* ordered Sn0.25Si0.75 [Pmn21]: DFT-PBE wavenumber of the lowest-lying optical phonon at the Brillouin zone centre (negative if imaginary) 52.48 1/cm